DFT results

crystal & theory & enthalpy of formation [eV per atom] \\
\hline
C-type Lu$_{2}$Si$_{2}$O$_{7}$ & PBE & -3.21 \\